{"formula": "ScSe2", "case": "zirconium on the scandium site (Zr_Sc) in a sheet, 1 out of 12", "xc": "SOGGA", "total spin moment m_s of the cell [Bohr magnetons]": 1, "maximum spin magnetic moment on a single atom [Bohr magnetons]": 0.265}